First-principles data

According to r2SCAN-L, monoclinic Si$_{2}$B$_{11}$P (space group #8) (element: Si) has a sensitivity of the mean silicon-29 shielding constant to volume expansion of -0.33 ppm per % and a largest ²⁹Si shielding span of 147 ppm.